DFT results

| Compound | Symmetry | Method | Result |
|---|---|---|---|
| monoclinic ScHf2ZrP4 | P2/m | r²SCAN | Fermi-level density of states g(EF) in the presence of SOC 0.38 per eV per atom; cohesive energy Ec including the spin-orbit interaction 5.91 eV/atom |
| monoclinic Sc2NiSn2 | C2/m | r²SCAN | interband ε2 averaged over 800–2500 nm 27 |
| tetragonal TlICl | I4/mmm | r2SCAN+rVV10 | energy spacing of the two uppermost valence bands 0.19 eV |
| RuNb3(PO4)6 | R3 | r²SCAN | energy above the convex hull 0.0 meV/atom; atomisation energy per atom 5.81 eV/atom; ρ_calc 3.31 g/cm3 |